Q: What does LDA give for a neutral Mg vacancy (site 5 of 5) in Mg15Sc (space group P-6m2) (48-atom cell, Sc-rich) (remark: doubtful: it includes the strain energy of another functional's geometry)?
A: The ΔE_f is 1.00 eV.

Q: What does PET-MAD-S 1.6 (machine-learned potential) give for a neutral Cu vacancy in Ag6Cu (space group I4/mmm) (35-atom cell, Cu-rich)?
A: The ΔE_f is 0.46 eV.

Task: estimate the r2SCAN+D3(BJ) result for the neutral Pt vacancy (site 4 of 4) in Pt4S3Te5 (space group P3m1, No. 156) (36-atom supercell, elemental reference states).
Answer: ΔE_f 3.14 eV

Q: What does LDA give for neutral C at an interstitial site in Ta-Ir compound TaIr7 (space group Fm-3m, No. 225) (tantalum-rich, 32 atoms/cell) (remark: doubtful: it includes the strain energy of another functional's geometry)?
A: The ΔE_f is 1.49 eV.

Q: What does vdW-DF3-opt2 give for the neutral Ta vacancy in Ta-Rh-Cu compound TaRhCu2 (space group I-4m2, No. 119) (36-atom supercell, elemental reference states) (remark: doubtful: it includes the strain energy of another functional's geometry)?
A: The ΔE_f is 1.51 eV.

Q: What does r2SCAN give for the neutral I vacancy in HgKC2N2I (space group Cmcm, No. 63) (28-atom supercell, elemental reference states)?
A: The ΔE_f is 3.10 eV.

Task: estimate the LAK result for neutral O at an interstitial site in magnesium telluride (MgTe) (space group Imm2, No. 44) (biaxially strained by +0.5% in the (110) plane, supercell of 32 atoms, magnesium-rich) (remark: doubtful: it includes the strain energy of another functional's geometry).
Answer: ΔE_f -0.43 eV

Q: What does r2SCAN+rVV10 give for the neutral Te self-interstitial in Pt3V2Se5Te5 (space group P1, No. 1) (30-atom supercell, elemental reference states) (remark: doubtful: it includes the strain energy of another functional's geometry)?
A: The ΔE_f is 2.99 eV.

Task: estimate the r2SCAN result for the neutral Zn vacancy in barium calcium zinc germanide (BaCaZn2Ge2) (space group P-3m1, No. 164) (24-atom supercell, elemental reference states).
Answer: ΔE_f 1.38 eV

Q: What does r2SCAN give for the neutral In vacancy (next to 1 N) in In5NP4 (space group I-4, No. 82) (30-atom supercell, elemental reference states)?
A: The ΔE_f is 3.60 eV.

Q: What does r2SCAN give for the neutral Fe vacancy (site 1 of 2) in Ta-Cr-Fe compound Ta4CrFe3 (space group P4/mmm, No. 123) (32-atom supercell, elemental reference states)?
A: The ΔE_f is 1.96 eV.

Task: estimate the r2SCAN result for a neutral Ga vacancy (site 3 of 3) in Ga3AlN4 (space group R3m) (32-atom cell, from the pure elements).
Answer: ΔE_f 7.23 eV